[r2SCAN] Ti₆BiN (R3̄m): absorptive part of the interband relative permittivity at 0.5 eV = 48, absorptive part of the interband relative permittivity at 0.75 eV = 33, absorptive part of the interband relative permittivity at 1 eV = 27, absorptive part of the interband relative permittivity at 1.25 eV = 27, absorptive part of the interband relative permittivity at 1.5 eV = 27, absorptive part of the interband relative permittivity at 2 eV = 30
[r2SCAN] La₃Rh₄Sn₂ (C2/m): absorptive part of the interband relative permittivity at 3 eV = 13, absorptive part of the interband relative permittivity at 5 eV = 7.4
[r2SCAN] PrCuGa₃ (I4mm): absorptive part of the interband relative permittivity at 3 eV = 17, absorptive part of the interband relative permittivity at 5 eV = 8.1
[r2SCAN] La3Ni2IrZn3 (P-62m): absorptive part of the interband relative permittivity at 3 eV = 13, absorptive part of the interband relative permittivity at 5 eV = 7.1
[r2SCAN] TiSbS₂ (C2/c): absorptive part of the interband relative permittivity at 3 eV = 6.6, absorptive part of the interband relative permittivity at 5 eV = 8.0
[r2SCAN] HfNi2ZnSb2 (I-42d): absorptive part of the interband relative permittivity at 0.5 eV = 3.0, absorptive part of the interband relative permittivity at 0.75 eV = 8.1, absorptive part of the interband relative permittivity at 1 eV = 10, absorptive part of the interband relative permittivity at 1.25 eV = 15, absorptive part of the interband relative permittivity at 1.5 eV = 18, absorptive part of the interband relative permittivity at 2 eV = 17
[r2SCAN] Rb (Im-3m): absorptive part of the interband relative permittivity at 3 eV = 0.10, absorptive part of the interband relative permittivity at 5 eV = 0.14
[r2SCAN] Cu6As (R-3m): absorptive part of the interband relative permittivity at 0.5 eV = 23, absorptive part of the interband relative permittivity at 0.75 eV = 40, absorptive part of the interband relative permittivity at 1 eV = 31, absorptive part of the interband relative permittivity at 1.25 eV = 20, absorptive part of the interband relative permittivity at 1.5 eV = 20, absorptive part of the interband relative permittivity at 2 eV = 20
[r2SCAN] Mo₅As₄ (I4/m): absorptive part of the interband relative permittivity at 0.5 eV = 36, absorptive part of the interband relative permittivity at 0.75 eV = 28, absorptive part of the interband relative permittivity at 1 eV = 26, absorptive part of the interband relative permittivity at 1.25 eV = 24, absorptive part of the interband relative permittivity at 1.5 eV = 31, absorptive part of the interband relative permittivity at 2 eV = 20
[r2SCAN] Cu2Ge (P4/nmm): absorptive part of the interband relative permittivity at 3 eV = 14, absorptive part of the interband relative permittivity at 5 eV = 7.9
[r²SCAN+rVV10] BaPdAgSb₂ (P4/nmm): absorptive part of the interband relative permittivity at 0.5 eV = 78, absorptive part of the interband relative permittivity at 0.75 eV = 44, absorptive part of the interband relative permittivity at 1 eV = 22, absorptive part of the interband relative permittivity at 1.25 eV = 10, absorptive part of the interband relative permittivity at 1.5 eV = 7.7, absorptive part of the interband relative permittivity at 2 eV = 5.7
[r2SCAN] CoPd₃ (I4/mmm): absorptive part of the interband relative permittivity at 0.5 eV = 73, absorptive part of the interband relative permittivity at 0.75 eV = 59, absorptive part of the interband relative permittivity at 1 eV = 46, absorptive part of the interband relative permittivity at 1.25 eV = 38, absorptive part of the interband relative permittivity at 1.5 eV = 32, absorptive part of the interband relative permittivity at 2 eV = 23
[r2SCAN] MgPdP (P2₁/m): absorptive part of the interband relative permittivity at 0.5 eV = 52, absorptive part of the interband relative permittivity at 0.75 eV = 30, absorptive part of the interband relative permittivity at 1 eV = 19, absorptive part of the interband relative permittivity at 1.25 eV = 19, absorptive part of the interband relative permittivity at 1.5 eV = 12, absorptive part of the interband relative permittivity at 2 eV = 6.3
[r2SCAN] Cu₃Zn₂Al₈ (Cmmm): absorptive part of the interband relative permittivity at 3 eV = 21, absorptive part of the interband relative permittivity at 5 eV = 4.3
[r2SCAN] Ca₃Mg (P4/mmm): absorptive part of the interband relative permittivity at 0.5 eV = 35, absorptive part of the interband relative permittivity at 0.75 eV = 25, absorptive part of the interband relative permittivity at 1 eV = 21, absorptive part of the interband relative permittivity at 1.25 eV = 9.4, absorptive part of the interband relative permittivity at 1.5 eV = 6.2, absorptive part of the interband relative permittivity at 2 eV = 4.4
[r2SCAN] Hf₂IrCu (P4/mmm): absorptive part of the interband relative permittivity at 0.5 eV = 35, absorptive part of the interband relative permittivity at 0.75 eV = 34, absorptive part of the interband relative permittivity at 1 eV = 33, absorptive part of the interband relative permittivity at 1.25 eV = 35, absorptive part of the interband relative permittivity at 1.5 eV = 28, absorptive part of the interband relative permittivity at 2 eV = 18
[r2SCAN] HfZrTi (P63/mmc): absorptive part of the interband relative permittivity at 0.5 eV = 82, absorptive part of the interband relative permittivity at 0.75 eV = 56, absorptive part of the interband relative permittivity at 1 eV = 40, absorptive part of the interband relative permittivity at 1.25 eV = 31, absorptive part of the interband relative permittivity at 1.5 eV = 28, absorptive part of the interband relative permittivity at 2 eV = 26
[r2SCAN] Hf₆C₄P (Cmcm): absorptive part of the interband relative permittivity at 3 eV = 13, absorptive part of the interband relative permittivity at 5 eV = 8.9
[r2SCAN] Sr₂Pd₃Ge₅ (Ibam): absorptive part of the interband relative permittivity at 3 eV = 8.3, absorptive part of the interband relative permittivity at 5 eV = 7.5
[r2SCAN] Pr₂Ni₅B₄ (C2/m): absorptive part of the interband relative permittivity at 3 eV = 13, absorptive part of the interband relative permittivity at 5 eV = 7.4
[r2SCAN] NiSbAs (Pmn2₁): absorptive part of the interband relative permittivity at 0.5 eV = 34, absorptive part of the interband relative permittivity at 0.75 eV = 22, absorptive part of the interband relative permittivity at 1 eV = 25, absorptive part of the interband relative permittivity at 1.25 eV = 26, absorptive part of the interband relative permittivity at 1.5 eV = 27, absorptive part of the interband relative permittivity at 2 eV = 35
[r2SCAN] NbIrAuZn (P4mm): absorptive part of the interband relative permittivity at 0.5 eV = 40, absorptive part of the interband relative permittivity at 0.75 eV = 26, absorptive part of the interband relative permittivity at 1 eV = 36, absorptive part of the interband relative permittivity at 1.25 eV = 39, absorptive part of the interband relative permittivity at 1.5 eV = 24, absorptive part of the interband relative permittivity at 2 eV = 24
[r2SCAN] Y₄HfP₅ (I4/mmm): absorptive part of the interband relative permittivity at 3 eV = 9.5, absorptive part of the interband relative permittivity at 5 eV = 8.5
[r2SCAN] ZnGa₅Al (P4/mmm): absorptive part of the interband relative permittivity at 0.5 eV = 156, absorptive part of the interband relative permittivity at 0.75 eV = 82, absorptive part of the interband relative permittivity at 1 eV = 80, absorptive part of the interband relative permittivity at 1.25 eV = 62, absorptive part of the interband relative permittivity at 1.5 eV = 66, absorptive part of the interband relative permittivity at 2 eV = 32
[r2SCAN] NbCuZnIn (Pmmm): absorptive part of the interband relative permittivity at 3 eV = 15, absorptive part of the interband relative permittivity at 5 eV = 12
[r2SCAN] Co2GaGe (P4/mmm): absorptive part of the interband relative permittivity at 3 eV = 8.3, absorptive part of the interband relative permittivity at 5 eV = 14
[r²SCAN+U] SrMnAsO₆ (P312): absorptive part of the interband relative permittivity at 3 eV = 0.98, absorptive part of the interband relative permittivity at 5 eV = 2.5
[r2SCAN] La4Ni2Ru (I-42d): absorptive part of the interband relative permittivity at 3 eV = 16, absorptive part of the interband relative permittivity at 5 eV = 5.8
[r²SCAN+rVV10] Sc₂BiTe (Pbcm): absorptive part of the interband relative permittivity at 0.5 eV = 6.8, absorptive part of the interband relative permittivity at 0.75 eV = 9.9, absorptive part of the interband relative permittivity at 1 eV = 9.9, absorptive part of the interband relative permittivity at 1.25 eV = 9.8, absorptive part of the interband relative permittivity at 1.5 eV = 11, absorptive part of the interband relative permittivity at 2 eV = 10
[r2SCAN] La₃Ga₂Ge₃ (Cmcm): absorptive part of the interband relative permittivity at 3 eV = 15, absorptive part of the interband relative permittivity at 5 eV = 9.5
[r2SCAN] Sc₆Ni₁₃Ga₄ (Im3̄m): absorptive part of the interband relative permittivity at 0.5 eV = 77, absorptive part of the interband relative permittivity at 0.75 eV = 64, absorptive part of the interband relative permittivity at 1 eV = 43, absorptive part of the interband relative permittivity at 1.25 eV = 27, absorptive part of the interband relative permittivity at 1.5 eV = 35, absorptive part of the interband relative permittivity at 2 eV = 23
[r2SCAN] Sc5As4Te (Immm): absorptive part of the interband relative permittivity at 0.5 eV = 13, absorptive part of the interband relative permittivity at 0.75 eV = 4.3, absorptive part of the interband relative permittivity at 1 eV = 4.5, absorptive part of the interband relative permittivity at 1.25 eV = 7.7, absorptive part of the interband relative permittivity at 1.5 eV = 9.5, absorptive part of the interband relative permittivity at 2 eV = 10